Simulation summary

compound  space group  system  theory  remark  result
SiClOCH(CH₂N(CH₃)₂)(CH₃) on Si-terminated NiSi₂(111)  -  -  rev-vdW-DF2  -  C-O bond length within the adsorbate 1.49 Å; O-Si bond length within the adsorbate 1.84 Å; Si-Cl bond length within the adsorbate 2.14 Å
clean RuAl(110) surface  -  surface Al atom (bonded to 6 Ru and 3 Al, and to 2 C of the adsorbate; 0.1 Å below the adsorbate-free surface's top heavy atom) beside intact adsorbed (benzene)(1,3-cyclohexadiene)ruthenium, coverage 1.00 × 10¹⁴ cm⁻²  r²SCAN ΔSCF on r²SCAN+rVV10 geometries  its lab check passed, but had no case like this; partly dissociated, with a bond stretched by over 18%; at best metastable, as a reacted form is lower  core-level Al 2p3/2 binding-energy shift (relative to the substrate's own line) 0.52 eV; initial-state part of the Al 2p3/2 shift (relative to the substrate's own line) 0.63 eV; final-state (screening) part of the Al 2p3/2 shift (relative to the substrate's own line) -0.11 eV
polar orthorhombic (Pca21) HfO₂ with Sc on 12.5% of the cation sites and Nb on 12.5% of the cation sites  -  zero stress, one Hf₂₄Sc₄Nb₄O₆₄ special quasirandom structure (SQS)  hybrid DFT (HSE06)  not checked against measurements  calculated band gap (counting any defect levels) 4.66 eV
Ru2Si  Pnma  Ru vacancy  r²SCAN + transition-state theory with r²SCAN vibrations  this method missed its lab check on diffusion in compounds  log10 of the defect's own diffusion coefficient in cm²/s at 300 °C (along b) -14.8
gallium nitride  -  migration of the manganese interstitial, path: the lowest for long-range travel within one plane, charge +2  hybrid DFT (HSE06)  a rival form or path lies close; the supercell may bias an open shell's anisotropy; not checked against measurements  lowest principal value of the saddle's elastic dipole less the ground state's orientation average (positive if it expands the crystal) -0.1 eV; middle principal value of the saddle's elastic dipole less the ground state's orientation average (positive if it expands the crystal) 0.6 eV; highest principal value of the saddle's elastic dipole less the ground state's orientation average (positive if it expands the crystal) 17.0 eV
amorphous InGaZnO4  -  Ga atom (bonded to 4 O; 2.81 Å from the defect) at an O vacancy holding two H (charge 0; as two H on metals; the missing O was bonded to 2 In and 1 Ga; nearest metals In at 2.0 Å, Ga at 2.0 Å, In at 2.9 Å, Ga at 3.6 Å and Ga at 3.9 Å)  DFT (r2SCAN)  such values missed their lab check; a learned potential made the glass; includes a lasting rearrangement of the glass  quadrupole coupling C_Q of ⁷¹Ga -8.4 MHz; field-gradient asymmetry η 0.16
amorphous SiO₂ with 4.1 OH/nm²  -  reaction O-H* + Si2Cl6 → O-Si(SiCl3)Cl2* + HCl at a full inhibitor layer of (dimethylamino)trimethylsilane (bound by SiMe3(NMe2) + H* → SiC3H9* + C2H7N; 2.8 per nm²), supercell area 1.45 nm², p_gas = 10 Pa  transition-state theory on optB88-vdW//r²SCAN+rVV10  not checked against measurements; one patch of a glass that a learned potential made; the slab has a lower form; with estimated vibrations  log10 of the rate constant of the reaction from the adsorbed state in s⁻¹ (400 °C) -7.1
gaseous SeHEt  -  name: ethylhydridoselenium  CCSD(T)//ωB97X-D3(BJ)  not checked against measurements; the ion is at best metastable  adiabatic electron affinity (the anion is in loosely held pieces) -0.33 eV; anion vertical detachment energy (the anion is in loosely held pieces) 2.28 eV
interstitial O in amorphous In-Ga-Zn oxide (In:Ga:Zn = 2:3:1)  -  at a site where it rests at charge 0 as a peroxide ion, with O bonded to Ga at 1.95 Å, In at 2.11 Å, and O bonded to Ga at 2.09 Å, In at 2.17 Å, In at 2.27 Å  hybrid DFT (HSE06)  a learned potential made the glass; not checked against measurements, and a related check on crystals missed; the RPA puts such levels lower in energy; one site in one model  transition level below conduction band (0/-2) 1.17 eV
a free-standing (001) film of 6 cation layers cut from polar orthorhombic (Pca21) HfO2  -  polar axis c, 1×2 cell, with 2 × (OH⁻ added on the positive face and H⁺ added on the negative face), doped with 1 Ce for Hf per 52 Å² cell, dopants in the outermost cation layer at the polarization's negative face  r²SCAN+rVV10  not checked against measurements; sensitive to the arrangement of H; the k-mesh can miss a band edge  ionisation energy (polarization's positive face) 6.85 eV; ionisation energy (polarization's negative face) 6.32 eV; electron affinity (polarization's positive face) 4.83 eV; electron affinity (polarization's negative face) 4.29 eV; calculated band gap (counting any surface states) 2.03 eV
Mo self-diffusion along the metastable form of the coincidence interface of Mo(110) with two sheets of graphene  -  supercell with 16:22 surface unit cells, rotation angle 6.2°, in-plane strains in graphene of -0.1% and -2.6%  rev-vdW-DF2  the same calculation in r2SCAN missed its lab check; an idealized interface; the clean interface may be only metastable  formation energy of the Mo vacancy 0.65 eV; formation energy of the Mo self-interstitial 2.96 eV
three-Ga-backed N dangling-bond trap near Si₃N₄ on polar-face GaN  -  interface 2 (Si₃N₄ on N-polar GaN(0001̄)), 1.0 Å into the GaN  hybrid DFT (HSE06)  one site in one model  net spin moment (charge state -1) 0.00 μB; length of the N atom's shortest bond, to Ga (charge state -1) 1.841 Å; intrinsic atomic orbital (IAO) charge of the N atom (charge state -1) -0.93 e
aluminum  -  Sb_Al center  DFT (PBEsol)  this method missed its lab check  isotropic principal value of the elastic dipole (positive if it expands the crystal) 6.3 eV
thermal ALD of CoAl on Al/Co-terminated CoAl(110) from Co(iPr-amd)2, then AlCl3, then H2  -  doses: 10 Pa for 2 s then 100 Pa for 10 s then 100 Pa for 10 s, with 5 s purges, iPr-amd: N,N'-diisopropylacetamidinate  a mean-field microkinetic model on rev-vdW-DF2 (worse than guessing on published processes)  this model missed its lab check; the precursor already loosens a ligand as it lands; the model has no sink for the precursor's carbon, so any that stays limits growth; self-limited growth, off the film's composition, with solid AlN favoured; not yet steady  net Al growth per cycle (400 °C) 0.23 atoms/nm²; net Co growth per cycle (400 °C) 0.49 atoms/nm²
pristine W(110) compared with an amorphous Si₃N₄ surface carrying 4.3 NH₂ and 4.3 NH groups per nm²  -  initial uptake of Si2Cl6 after the inhibitor aniline (100 Pa; a full layer wherever it stays), P_prec = 10 Pa  transition-state theory on rev-vdW-DF2//r²SCAN+rVV10 (no better than guessing on published processes)  this method missed its lab check on sticking probabilities; first steps on ideal surfaces, not a film's selectivity; one patch of a glass that a learned potential made; the slab has a lower form; this approach missed its lab check on selectivity; uptake on W(110) is rough  log10 of the uptake rate on W(110) over that on Si3N4 (250 °C) 2.5
isolated neutral H–Ba diatomic system  -  state: lowest found, energy reference: free atoms  scalar-relativistic MP2  not checked against measurements  interaction energy (1.5 Å apart) 1.109 eV; interaction energy (1.6 Å apart) 0.136 eV; interaction energy (1.8 Å apart) -1.063 eV